Calculated properties

We ran r2SCAN molecular dynamics on a primary knock-on hafnium atom in HfO2 (monoclinic (baddeleyite), β = 99° with a < b < c, 7-coordinated by O, N = 192, T = 0 K, recoil direction d = [0.39 -0.19 -1], 57° from the direction to a bonded neighbour, 1.2 Å miss distance from the O atom 3.5 Å ahead) (remark: this method missed its lab check in oxides; may be off, as a trajectory didn't conserve energy well; from the kinematics of one head-on collision with a free atom) and found that its kinematic threshold energy Eth of incident Xe ions for any lasting lattice damage is 42.0 eV and its E_min of electrons to transfer Ed (any surviving defect) is 1400 keV. We ran r2SCAN molecular dynamics on a primary knock-on gallium atom in GaSb (F-43m) (primary knock-on atom with 4 bonds to antimony, 0 K simulation cell of 144 atoms, launched roughly 3° off [100] and 53° from head-on toward a bonded neighbor, launch line passing 2.0 Å from the antimony atom 4.7 Å ahead) (remark: not checked against measurements; from the kinematics of one head-on collision with a free atom) and found that its kinematic threshold energy Eth of incident Xe ions for any lasting lattice damage is 13.8 eV and its E_min of electrons to transfer Ed (any surviving defect) is 306 keV.